{"compound": "clean TiN(100)", "system": "one impact of a neutral 25 eV Xe atom, perpendicular impact, aimed 1.08 Å laterally from a surface N at the very top and 1.12 Å from a Ti atom 0.2 Å beneath the top, 0 K slab", "method": "r2SCAN molecular dynamics", "remark": "not checked against measurements; one trajectory, not a mean", "number of the slab's bonds left broken": 0.00}
{"compound": "bare Si(100), with buckled dimers (p(2×2))", "system": "reaction H2O → OH* + H* (dissociative adsorption), 1.18 nm² cell", "method": "HSE06-D3(BJ)//r2SCAN+rVV10", "remark": "not checked against measurements; the path was followed in a higher electronic state", "reaction energy (from the separated reactants to the product) [eV]": -2.41}
{"compound": "H-Ge(111) surface with each top Ge atom singly terminated", "system": "etch step (*Ge)SiF3 + HCl(g) → *GeH + SiClF3(g) (HCl breaking the last Si-Ge back bond), computational cell spanning 1.25 nm² in the surface plane", "method": "RPBE//r2SCAN+rVV10", "remark": "not checked against measurements", "adsorption energy before reaction (negative if bound) [eV]": 0.05, "reaction energy (from the separated reactants to the separated products) [eV]": -0.66, "reaction energy (from the separated reactants to the adsorbed products, before desorption) [eV]": -0.53, "desorption energy of the gaseous product [eV]": -0.13}
{"compound": "cubic Mo3Si (trimolybdenum silicide)", "space_group": "Pm-3n", "system": "Re_Mo defect", "method": "RPBE on r2SCAN geometries", "remark": "not checked against measurements", "solution energy (against bulk Re and bulk Mo) [eV]": 0.45}
{"compound": "homogeneous gas-phase protolytic reaction between ScBr3 and CH3SH producing Sc(CH3S)Br2 and HBr", "method": "collision-limit rate theory on CCSD(T)//ωB97X-D3(BJ)", "remark": "the same calculation in ωB97M-V missed its lab check on rates; no saddle was found, and the real rate may be far lower", "log10 of an upper bound on the rate constant in cm³ molecule⁻¹ s⁻¹ (100 °C, high-pressure limit)": -19.8, "log10 of an upper bound on the rate constant in cm³ molecule⁻¹ s⁻¹ (200 °C, high-pressure limit)": -17.7, "log10 of an upper bound on the rate constant in cm³ molecule⁻¹ s⁻¹ (300 °C, high-pressure limit)": -16.3, "log10 of an upper bound on the rate constant in cm³ molecule⁻¹ s⁻¹ (400 °C, high-pressure limit)": -15.3}
{"compound": "amorphous In-Ga-Zn oxide (In:Ga:Zn = 1:4:1)", "system": "O atom (bonded to 1 In and 2 Ga; 2.76 Å from the defect) at an O vacancy holding one H (charge +1; as H on metal; the missing O was bonded to 1 In, 1 Ga and 2 Zn; nearest metals Zn at 1.9 Å, Zn at 1.9 Å, In at 2.2 Å, Ga at 2.5 Å and Ga at 3.6 Å)", "method": "DFT-r2SCAN", "remark": "such values missed their lab check; a learned potential made the glass", "quadrupole coupling C_Q of ¹⁷O [MHz]": 5.66, "field-gradient asymmetry η": 0.30}
{"compound": "m-zirconium oxide", "system": "Cl_O-Sc_Zr complex, global-minimum configuration found for each charge state", "method": "DD-r2SCAN", "remark": "not checked against measurements", "relaxation volume (charge +2, Fermi level at the valence band top) [Å³]": 5.1, "relaxation volume (charge +2, Fermi level at the conduction band bottom) [Å³]": 5.8, "slope of the formation energy with tensile biaxial strain in the (001) plane (charge +2, Fermi level at the valence band top) [meV/%]": -114, "slope of the formation energy with tensile strain under uniaxial stress along [100] (charge +2, Fermi level at the valence band top) [meV/%]": 3}
{"compound": "the aqueous half-reaction [GeF(OH)5]²⁻ + 2 H⁺ + 2 e⁻ ⇌ [GeOF(OH)]²⁻ + 3 H2O", "method": "LC-ωPBE-D3(BJ)/SMD//B3LYP-D4 with no outer waters", "remark": "the same calculation in ωB97M-V/SMD missed its lab check; the method's mean absolute error on like measurements is 0.44 V", "standard reduction potential vs SHE [V]": -0.46}
{"compound": "N DB with two Si back bonds near the Si3N4/(001) Si interface", "system": "3.0 Å into the amorphous Si3N4 from interface 1, total charge 0, reaction: N-H + H′2 → N-H′ + HH′", "method": "r2SCAN + transition-state theory with a kT/h prefactor", "remark": "one path at one site in one model; the products have a lower arrangement; not checked against measurements", "log10 of the zero-point-corrected reverse rate per second (at 125 °C)": -6.8, "log10 of the zero-point-corrected reverse rate per second (at 400 °C)": 1.5}
{"compound": "loss of the hfac ligand from gas-phase ZrCl3(hfac) to give ZrCl3", "system": "hfac: hexafluoroacetylacetonato", "method": "r2SCAN-D4//ωB97X-D3(BJ)", "remark": "not checked against measurements", "bond dissociation energy at 0 K [eV]": 5.06}
{"compound": "monoclinic hafnium dioxide", "system": "Sc_Hf-Zr_Hf complex, charge +1, spin 1, about C1 symmetry, nucleus: Zr with 7 O at 2.04 to 2.28 Å, part of the defect, 4.53 Å from the atom with the most spin", "method": "DD-PBE0 on HSE06 geometries", "remark": "the isotropic part lacks core polarization", "axial ⁹¹Zr hyperfine coupling b (A∥ = a + 2b) [MHz]": -0.09}
{"compound": "SiO2/GaN(1-100) interface", "system": "Ga atom (bonded to 3 N at 1.85 to 1.88 Å; 2.4 Å from the defect's centre; 4.6 Å into the GaN from the interface) (the higher in binding energy of 2 such) at an N vacancy (charge +3; 3.4 Å into the GaN from the interface) in a stack", "method": "HSE06 ΔSCF", "remark": "atoms' shifts narrowly missed their lab check; one small model of the interface", "core-level Ga 2p binding-energy shift (relative to the same atom without the defect) [eV]": 2.10}
{"compound": "non-crystalline In–Ga–Zn oxide with [In]:[Ga]:[Zn] = 5:1:3", "system": "In atom (neighbours O at 2.01, 2.09, 2.13, 2.14 and 2.32 Å; nearest metal In at 3.13 Å; 2.61 Å from the defect) at interstitial H (charge +1; as a hydroxyl; nearest metals Zn at 2.6 Å, In at 2.6 Å, In at 2.7 Å, In at 2.7 Å and In at 2.8 Å)", "method": "HSE06 on r2SCAN geometries", "remark": "such values missed their lab check, which had only other elements; a learned potential made the glass", "quadrupole coupling C_Q of ¹¹⁵In [MHz]": 255, "field-gradient asymmetry η": 0.89}
{"compound": "α-cristobalite SiO2(101) with 4.9 single silanols per nm²", "system": "band of the rock of CH3 bonded to Si (mixed with the antisymmetric Si-C stretch of CH3 bonded to Si; the 2nd highest in wavenumber of 3 such; 2 modes per cell) at the reacting site before the step O-SiMe3* + ZrCp(NMe2)3 → O-Zr(C5H5)(NMe2)2* + SiMe3(NMe2) (earlier: SiMe3(NMe2) binds at O-H and loses NMe2 as HNMe2), 1.6 nm² cell", "method": "DFT-PBEsol", "remark": "such values missed their lab check in r2SCAN+rVV10", "harmonic wavenumber (intensity-weighted mean) [cm-1]": 739}
{"compound": "hexagonal Ti5Si3 (pentatitanium trisilicide)", "space_group": "P6_3/mcm", "system": "Bi_Si defect", "method": "DFT-r2SCAN", "magnetic moment of Bi [μB]": 0, "relaxation volume [Å³]": 12.7, "shortest Bi-Ti distance [Å]": 2.68, "shortest Bi-Si distance [Å]": 3.08}
{"compound": "single Pt adatom on uncoated RuAl(110)", "system": "before reaction with the surface", "method": "DFT-PBEsol", "remark": "the same calculation in r2SCAN+rVV10 missed its lab check; the program warned about an electronic state", "binding energy against the free atom (positive if bound) [eV]": 6.08}
{"compound": "4H-SiC", "space_group": "P63mc", "system": "S on C's site next to a vacancy of Si, 4H polytype, charge +1, spin 3/2, on the hexagonal site of Si and the quasi-cubic site of C, about Cs symmetry, nucleus: C with 4 Si at 1.88 to 1.89 Å, 2.91 Å from the atom with the most spin, mean of 2 alike", "method": "DFT-HSE06", "remark": "a state with opposed spins is lower; the ground state is unsure", "isotropic ¹³C hyperfine coupling a [MHz]": 6.41, "axial ¹³C hyperfine coupling b (A∥ = a + 2b) [MHz]": 1.78, "net spin on the atom (in its Voronoi cell) [electrons]": 0.047, "net s spin on the atom (in its PAW sphere) [electrons]": 0.004, "net p spin on the atom (in its PAW sphere) [electrons]": 0.027}
{"compound": "Si(NH2)2(OH)-NHSiH3 + H3O⁺ acid hydrolysis reaction in water (Si–N cleavage, silicon nitride cluster model)", "system": "explicit solvation by 2 further H2O, 1 mol dm⁻³ etchant, associative mechanism as an alternative to the lowest route found", "method": "DLPNO-CCSD(T)/CBS//B3LYP-D4 plus ωB97M-V/SMD solvation", "remark": "this method missed its lab check; the vibrations don't confirm a saddle; ωB97M-V's Si-N barriers are far below those from measured etch rates", "Gibbs energy barrier at 25 °C (largest rise from the reactants or any minimum reached first) [kJ/mol]": 81.8}
{"compound": "non-crystalline In–Ga–Zn oxide with [In]:[Ga]:[Zn] = 2:1:2", "system": "Zn atom (bonded to 4 O at 1.93 to 2.29 Å), defect-free, melt-quenched sample 7", "method": "r2SCAN with semicore states", "remark": "such values missed their lab check; a learned potential made the glass", "quadrupole coupling C_Q of ⁶⁷Zn [MHz]": 36.4}
{"compound": "hexagonal gallium(III) nitride", "system": "Fe_Ga-v_N complex, total spin moment of 5 μB in the +3 charge state and 4 μB in the +2 charge state, with a metastable structure in the +2 charge state", "method": "r2SCAN + one-dimensional multiphonon theory with HSE06 coupling", "remark": "one charge would lose its carrier to a band; from an extrapolated curve; other routes probably dominate; such values missed their lab check badly, and real capture can be far faster", "direct multiphonon capture cross-section at 300 K (electron capture at charge +3) [cm²]": 3.6e-22}
{"compound": "a single W adatom on Mo(110) with Cr in a quarter of its top layer", "method": "transition-state theory on PBEsol", "remark": "not checked against measurements; the added element's arrangement is assumed", "rate per path of hopping in the easiest direction (25 °C) [s⁻¹]": 1.3e-10, "rate per path of hopping in the easiest direction (100 °C) [s⁻¹]": 3.6e-06, "rate per path of hopping in the easiest direction (250 °C) [s⁻¹]": 0.42, "rate per path of hopping in the easiest direction (400 °C) [s⁻¹]": 270}
{"compound": "interstitial H near the SiO2/Si0.75Ge0.25(110) interface, with the Si0.75Ge0.25 strained to Si", "system": "d = 0.3 Å from interface 1 into Si0.75Ge0.25, q = +1: 2 Si neighbours, q = -1: 1 Si neighbours", "method": "TASK", "remark": "one site in one model; its rebonding leaves an atom further out short of a bond; the same calculation in HSE06 missed its lab check", "effective correlation energy U (charge 0) [eV]": -0.55}
{"compound": "CH3CHI on CH2CHCH2/Ir(111) at a precoverage of 2.9 CH2CHCH2/nm²", "system": "1.03 nm² of surface per periodic cell", "method": "rev-vdW-DF2", "remark": "this method missed its lab check on clean surfaces", "formation energy (against CH4(g), HI(g) and H2(g)) [eV]": 0.80}
{"compound": "A-lanthanum(III) oxide", "system": "Hf_La-v_La complex, charge -2, on the O site with 4 La at 2.37 to 2.45 Å, atom: Hf with 6 O at 2.05 to 2.26 Å, part of the defect", "method": "DFT-r2SCAN", "Bader charge of Hf (ground state) [e]": 2.57}